Calculated properties

- NH-precovered Mo(110) (7.1 NH per nm²) with adsorbed N$_{2}$H$_{4}$, surface cell area 1.12 nm²: rev-vdW-DF2 (remark: the layer has a lower arrangement that the search missed; the search may have missed a lower arrangement of the layer) net Bader charge of the adsorbate -0.01 e, adsorption-induced work function shift Δφ -0.74 eV, upper end of the adsorbate's harmonic vibrational spectrum 3310 cm⁻¹
- SiHOCH3 adsorbed on Si-terminated ZrSi2(021) (axes c < a < b): rev-vdW-DF2 net Bader charge of the adsorbate -0.21 e, ΔΦ (after minus before adsorption) at one adsorbate per 0.92 nm² -0.66 eV, upper end of the adsorbate's harmonic vibrational spectrum 3019 cm⁻¹
- HCl adsorbed on fluorinated monoclinic HfO2(-111), with 18.3 F per nm², coverage 0.76 per nm², intact: r2SCAN+rVV10 (remark: the surface is metastable, as it has a lower form; a bond of the surface opens) net Bader charge of the adsorbate 0.05 e, change in vacuum level on adsorption 0.00 eV
- benzotriazole adsorbed on α-quartz SiO2(0001) with 9.7 geminal silanols per nm², adsorbed without dissociation, 0.70/nm²: r2SCAN+rVV10 net Bader charge of the adsorbate 0.08 e, change in vacuum level on adsorption -0.77 eV
- AlCl2 adsorbed on Ru(0001): rev-vdW-DF2 (remark: some starts fell apart, so it may be short-lived) net Bader charge of the adsorbate 0.49 e, ΔΦ (after minus before adsorption) at one adsorbate per 1.02 nm² 0.42 eV, upper end of the adsorbate's harmonic vibrational spectrum 527 cm⁻¹
- MoF$_{6}$ on fluorinated wurtzite ZnO(10$\bar{1}$0) with 11.9 F/nm², adsorbed without dissociation, 0.75/nm²: r2SCAN+rVV10 (remark: partly dissociated, with a bond stretched by over 18%; the surface is metastable, as it has a lower form; at best metastable, as a reacted form is lower in r2SCAN+rVV10; a bond of the surface opens) net Bader charge of the adsorbate -0.85 e, change in vacuum level on adsorption -0.04 eV
- CF$_{3}$/Rh(111): rev-vdW-DF2 net Bader charge of the adsorbate -0.34 e, ΔΦ (after minus before adsorption) at one adsorbate per 1.01 nm² 0.41 eV, upper end of the adsorbate's harmonic vibrational spectrum 970 cm⁻¹
- TiCl on a C54 TiSi$_{2}$(131) surface terminated by both Si and Ti atoms (indexed with a < b < c): rev-vdW-DF2 net Bader charge of the adsorbate 0.45 e, ΔΦ (after minus before adsorption) at one adsorbate per 1.11 nm² -0.05 eV, upper end of the adsorbate's harmonic vibrational spectrum 305 cm⁻¹
- InCl$_{3}$ bound to hydroxylated bixbyite-phase In$_{2}$O$_{3}$(111), areal density of bridging OH 3.4/nm², adsorbed without dissociation, 0.56/nm²: r2SCAN+rVV10 net Bader charge of the adsorbate -0.14 e, change in vacuum level on adsorption 1.19 eV
- SiH$_{4}$ adsorbed on the silicon-terminated (112) face of tetragonal MoSi$_{2}$ already covered with 19.4 molybdenum atoms per square nanometer, surface cell area 1.24 nm²: rev-vdW-DF2 (remark: the surface itself rearranges; it may split as it lands) net Bader charge of the adsorbate -0.78 e, adsorption-induced work function shift Δφ 0.36 eV, upper end of the adsorbate's harmonic vibrational spectrum 2126 cm⁻¹
- cyclo[CH(O)CHCHCHCH] adsorbed on Cu(111): rev-vdW-DF2 net Bader charge of the adsorbate -0.70 e, ΔΦ (after minus before adsorption) at one adsorbate per 0.9 nm² -0.84 eV, upper end of the adsorbate's harmonic vibrational spectrum 3112 cm⁻¹
- CH3N(CH)NH2 adsorbed on Co(0001): rev-vdW-DF2 net Bader charge of the adsorbate -0.35 e, ΔΦ (after minus before adsorption) at one adsorbate per 0.85 nm² -1.67 eV, upper end of the adsorbate's harmonic vibrational spectrum 3350 cm⁻¹